SevenNet-l3i5+D3(BJ) (machine-learned potential) gives Hf4S7Se (P3m1) an atomic volume of 22.2 Å3/atom.